According to DFT (PBE), the (001) Mg$_{5}$Zn$_{2}$O$_{7}$ surface (C2/m) (13.2 Å film) (remark: doubtful: it includes the strain energy of another functional's geometry) has a surface energy of 1.31 J/m².